Simulation summary

With r2SCAN+rVV10, we obtain for a (01-15) slab of Sc2ZrN2 [R-3m, rhombohedral] a WF of 3.05 eV.

With PBEsol, we obtain for a (110) slab of NbInAl2 [I4/mmm, tetragonal] a WF of 4.10 eV.